Computed values

Q: What does DFT-HSE06 give for Cu₂SiTe₃ (#9)?
A: The formation energy from the elements is -0.2 eV/atom.

Task: estimate the DFT-r2SCAN result for MgCd₂MnTe₄ (#25).
Answer: formation energy from the elements -0.7 eV/atom

Q: What does r2SCAN+rVV10 give for Nb₂PdTe₆ (#162)?
A: The formation energy from the elements is -0.3 eV/atom.

Task: estimate the DFT-r2SCAN result for ZnBeGe2N4 (Pc).
Answer: formation energy from the elements -0.5 eV/atom